Computed values

## wurtzite AlN, Y–Be defect pair (Y_{Al}–Be_{Al}), charge -1, atom: N with 1 Be at 1.74 Å, 2 Al at 1.83 Å and 1 Y at 2.13 Å, 1.7 Å from the defect
r²SCAN results
ground-state Bader charge of N: -2.27 e
Δq_Bader(N) relative to the pristine bulk: 0.13 e